{"formula": "F at the Σ7 (321)[-111] symmetric tilt grain boundary in fcc Rh", "case": "substituting on the most open Rh site, one solute atom per 0.81 nm²", "xc": "r²SCAN", "remark": "this method missed its lab check", "segregation energy from a substitutional site in bulk Rh (negative if bound) [eV]": -1.40}